Simulation summary

Cd3SSeTe (space group P3m1), (0001) biaxial strain, ε = -1.5%; r²SCAN; lowest zone-centre optic mode frequency (negative when imaginary) 26.00 cm^-1
GeSi3 (space group P2/m), (100) biaxial strain, ε = -2.4%; LDA; lowest zone-centre optic mode frequency (negative when imaginary) 73.56 cm^-1
Sn2PbSi5 (space group Cmm2); MACE-MPA-0 (machine-learned potential); lowest zone-centre optic mode frequency (negative when imaginary) 45.04 cm^-1
AuGaAl (space group F-43m); PBEsol; lowest zone-centre optic mode frequency (negative when imaginary) 164.8 cm^-1
Pt6FeNi7 (space group P4/mmm); PET-OMat-S (machine-learned potential); lowest zone-centre optic mode frequency (negative when imaginary) 43.67 cm^-1
In2Ga3PAs4 (space group R3m); PET-MAD-S 1.6+D3(BJ) (machine-learned potential); lowest zone-centre optic mode frequency (negative when imaginary) 37.47 cm^-1
BaSrHfTiO6 (space group Pmm2), -4.5% biaxial strain in the (001) plane, other dimensions held; LDA; lowest zone-centre optic mode frequency (negative when imaginary) -112.2 cm^-1; average ε∞ 5.185; long-wavelength index of refraction (isotropic average) 2.277
AlCu (space group P4/mmm), (110) biaxial strain, ε = -2%; PBEsol; lowest zone-centre optic mode frequency (negative when imaginary) 240.6 cm^-1
GeSi7 (space group P-43m), (001) biaxial strain, ε = -2.4%; GFN1-xTB (tight binding); lowest zone-centre optic mode frequency (negative when imaginary) 90.46 cm^-1
Hf2SnGeO8 (space group Immm), P = 10 GPa; r²SCAN; lowest zone-centre optic mode frequency (negative when imaginary) 18.43 cm^-1
Zn7S4Se3 (space group R3m); optB88-vdW; lowest zone-centre optic mode frequency (negative when imaginary) 32.91 cm^-1
Al2PAs (space group P3m1); r²SCAN; lowest zone-centre optic mode frequency (negative when imaginary) 52.59 cm^-1; average ε∞ 7.784; long-wavelength index of refraction (isotropic average) 2.790; Δn (ne − no) 0.001